yttrium cobaltite (YCoO3) in R3c, No. 161
functional: PBE
energy of formation: -2.26 eV per atom

S4 Sn1 V1 in Cmmm, No. 65
functional: PBEsol
energy of formation: -0.47 eV per atom

Mn2 Se1 Te1 in P-6m2, No. 187
functional: PET-OMat-S (machine-learned potential)
energy of formation: -0.22 eV per atom

Cd2 Hg2 S1 Te3 in Pm, No. 6
functional: r²SCAN
remark: doubtful: it includes the strain energy of another functional's geometry
energy of formation: -0.39 eV per atom